Simulation summary

| formula | space group | theory | result | experimental value |
|---|---|---|---|---|
| Cl6 Ni1 Tc1 | Fm-3m, No. 225 | r2SCAN+rVV10 | largest atomic moment 2.08 μB; magnetisation 0.27 T; lead of parallel spins over the best other order 18 meV per magnetic atom | - |
| Be1 Mn1 Pt1 | Cmcm, No. 63 | r2SCAN meta-GGA | largest atomic moment 3.73 μB; magnetisation 0.00 T; size of the spin polarisation at Fermi level 0.0 %; lead of parallel spins over the best other order -129 meV per magnetic atom | - |
| CrVO4-type TiPO4 | Cmcm | r2SCAN meta-GGA | largest atomic moment 0.66 μB; magnetisation 0.00 T; lead of parallel spins over the best other order -37 meV per magnetic atom | - |
| manganese sulphate | Imma, No. 74 | r2SCAN meta-GGA | largest atomic moment 4.25 μB; magnetisation 0.00 T; lead of parallel spins over the best other order -14.3 meV per magnetic atom | MnSO4 (CrVO4 type): ordered moment 4.8 μB (for Mn, neutron diffraction) |